DFT results

Crystal & Space group & System & Theory & Result & expt. \\
\hline
Be₂SiTe₄ & I4̄2m & temperature: 300 & r2SCAN+rVV10 & highest principal lattice thermal conductivity (LTC) at 300 K from an r2SCAN phonon BTE calculation 4.20 W m-1 K-1; average lattice thermal conductivity κL at 300 K without isotope scattering (Boltzmann transport equation, r2SCAN) 3.22 W m-1 K-1; τ_4ph⁻¹/τ_tot⁻¹ for heat-carrying modes (r2SCAN-BTE, T = 300 K) 7.4 %; phonon mean free path at which the normalized cumulative κL reaches 0.5 (BTE with r2SCAN, T = 300 K) 20.8 nm; lattice thermal conductivity along the a axis at 300 K from the Boltzmann transport equation with r2SCAN 4.20 W m-1 K-1; BTE-calculated b-direction phonon thermal conductivity κph at 300 K in r2SCAN 4.20 W m-1 K-1 & - \\
Fe₇Ga₄Al₂₀ & Pm3̄ & temperature: 300 & r²SCAN & highest principal lattice thermal conductivity (LTC) at 300 K from an r2SCAN phonon BTE calculation 1.54 W m-1 K-1; average lattice thermal conductivity κL at 300 K without isotope scattering (Boltzmann transport equation, r2SCAN) 1.54 W m-1 K-1; τ_4ph⁻¹/τ_tot⁻¹ for heat-carrying modes (r2SCAN-BTE, T = 300 K) 12.9 %; phonon mean free path at which the normalized cumulative κL reaches 0.5 (BTE with r2SCAN, T = 300 K) 1.9 nm; lattice thermal conductivity along the a axis at 300 K from the Boltzmann transport equation with r2SCAN 1.54 W m-1 K-1; BTE-calculated b-direction phonon thermal conductivity κph at 300 K in r2SCAN 1.54 W m-1 K-1 & - \\
zinc blende cadmium(II) selenide & F4̄3m & temperature: 300 & r2SCAN+rVV10 & highest principal lattice thermal conductivity (LTC) at 300 K from an r2SCAN phonon BTE calculation 7.03 W m-1 K-1; average lattice thermal conductivity κL at 300 K without isotope scattering (Boltzmann transport equation, r2SCAN) 7.27 W m-1 K-1; τ_4ph⁻¹/τ_tot⁻¹ for heat-carrying modes (r2SCAN-BTE, T = 300 K) 42.0 %; phonon mean free path at which the normalized cumulative κL reaches 0.5 (BTE with r2SCAN, T = 300 K) 141.3 nm; lattice thermal conductivity along the a axis at 300 K from the Boltzmann transport equation with r2SCAN 7.03 W m-1 K-1; BTE-calculated b-direction phonon thermal conductivity κph at 300 K in r2SCAN 7.03 W m-1 K-1 & CdSe (hexagonal, point group 6mm, P63mc): thermal conductivity = 6.2 W/(m K) (single crystal, in the basal plane, 293 K) \\
Sr2HfZrN4 & R-3m & temperature: 300 & r²SCAN & highest principal lattice thermal conductivity (LTC) at 300 K from an r2SCAN phonon BTE calculation 5.40 W m-1 K-1; average lattice thermal conductivity κL at 300 K without isotope scattering (Boltzmann transport equation, r2SCAN) 4.89 W m-1 K-1; τ_4ph⁻¹/τ_tot⁻¹ for heat-carrying modes (r2SCAN-BTE, T = 300 K) 19.8 %; phonon mean free path at which the normalized cumulative κL reaches 0.5 (BTE with r2SCAN, T = 300 K) 6.2 nm; lattice thermal conductivity along the a axis at 300 K from the Boltzmann transport equation with r2SCAN 5.40 W m-1 K-1; BTE-calculated b-direction phonon thermal conductivity κph at 300 K in r2SCAN 5.40 W m-1 K-1 & - \\
ZrSn₂O₆ & Pbcn & temperature: 300 & r²SCAN & highest principal lattice thermal conductivity (LTC) at 300 K from an r2SCAN phonon BTE calculation 13.67 W m-1 K-1; average lattice thermal conductivity κL at 300 K without isotope scattering (Boltzmann transport equation, r2SCAN) 12.49 W m-1 K-1; τ_4ph⁻¹/τ_tot⁻¹ for heat-carrying modes (r2SCAN-BTE, T = 300 K) 2.0 %; phonon mean free path at which the normalized cumulative κL reaches 0.5 (BTE with r2SCAN, T = 300 K) 68.8 nm; lattice thermal conductivity along the a axis at 300 K from the Boltzmann transport equation with r2SCAN 11.81 W m-1 K-1; BTE-calculated b-direction phonon thermal conductivity κph at 300 K in r2SCAN 11.04 W m-1 K-1 & - \\
Ge₂SeS & Pmc2₁ & - & r2SCAN+D4 & highest principal lattice thermal conductivity (LTC) at 300 K from an r2SCAN phonon BTE calculation 9.67 W m-1 K-1 & - \\
Cs₃WMoN₅ & R3c & temperature: 300 & r²SCAN & highest principal lattice thermal conductivity (LTC) at 300 K from an r2SCAN phonon BTE calculation 0.96 W m-1 K-1; average lattice thermal conductivity κL at 300 K without isotope scattering (Boltzmann transport equation, r2SCAN) 0.72 W m-1 K-1; τ_4ph⁻¹/τ_tot⁻¹ for heat-carrying modes (r2SCAN-BTE, T = 300 K) 16.1 %; phonon mean free path at which the normalized cumulative κL reaches 0.5 (BTE with r2SCAN, T = 300 K) 12.1 nm; lattice thermal conductivity along the a axis at 300 K from the Boltzmann transport equation with r2SCAN 0.59 W m-1 K-1; BTE-calculated b-direction phonon thermal conductivity κph at 300 K in r2SCAN 0.59 W m-1 K-1 & - \\
MgBe2S3 & Cc & - & r²SCAN & highest principal lattice thermal conductivity (LTC) at 300 K from an r2SCAN phonon BTE calculation 22.57 W m-1 K-1 & - \\